Calculated properties

[r²SCAN] monoclinic Al14Mg3O24 (Cm, No. 8): shear modulus of elasticity = 111 GPa, elastic modulus (E) = 281 GPa